{"formula": "tetragonal Ag2IInN2", "sg": "I-4m2", "case": "(100)-oriented surface, d_slab = 6.4 Å", "xc": "PBEsol", "surface energy σ [J/m^2]": 0.65}